Within HISS, a dangling bond on an N atom bonded to two Si, near the Si3N4–Si(001) interface (1.6 Å into the amorphous Si3N4 from interface 2, total charge -1, reaction: N-H → bare N + H in a nearby bond) (remark: one path at one site in one model; the bonds that change differ from those named; the products have a lower arrangement; not checked against measurements) is found to have an energy of the final state relative to the neutral passivated site alone and an electron at the conduction edge of Si of 2.67 eV.